First-principles data

3C-SiC (F-43m), Mg on Si's site, charge -2, no free-carrier scattering, 1e20 defects/cm³ by r2SCAN + T-matrix and Boltzmann transport (remark: this method missed its lab check on dopants that give free carriers; may not be converged in the phonon mesh) → κ$_L$ (300 K, defect mass perturbation only) 496 W/m-K